Computed values

DFT-r2SCAN run on Al₃PBi₂ (#123) finished: ΔHf = 0.3 eV/atom
MACE-MPA-0 (machine-learned potential) run on Cs₂PtBi₂ (#63) finished: isotropic shear modulus μ (Hill approximation) = 7.62 GPa, VRH Young's modulus = 19.94 GPa, νH = 0.308, polycrystalline longitudinal elastic wave velocity vl = 2.010 km s⁻¹, speed of sound (shear waves, polycrystal) = 1.058 km s⁻¹, Debye temperature from elastic constants = 100.7 K
PET-OMat-S (machine-learned potential) run on BaAl₂ZrO₆ (#14), P = 5 GPa finished: average volume per atom = 13 A^3/atom
DFT-r2SCAN run on nickel pyrovanadate (#15) (remark: not the ground state) finished: magnetization M = 0.4 μB per atom
DFT-r2SCAN run on Pb₂ZnMoO₆ (#87) finished: theoretical density = 8.781 g/cc, mean NN distance = 2.078 Å, unit cell dimension a = 5.593 Å, cell parameter along the c axis = 8.120 Å, average nearest-neighbor distance at the 6-coordinate Mo site = 1.926 Å
PBEsol+SOC run on UCoAl (#189), +2.25% biaxial strain parallel to (0001) finished: magnetization M = 0.3 μB per atom
SOGGA run on MgZnBi₄Se₈ (#160), at the lattice parameters of MgZnIn₄Se₈ finished: computed direct gap Eg,dir = 0.543 eV
DFT-r2SCAN run on SrV₂MoO₈ (#12), -2.25% (010) biaxial strain, out-of-plane dimension fixed finished: magnetization M = 0.2 μB per atom